Calculated properties

At the HSE06 hybrid DFT level, rhombohedral RaPtI6 (#148) shows a calculated E_g^dir of 1.49 eV.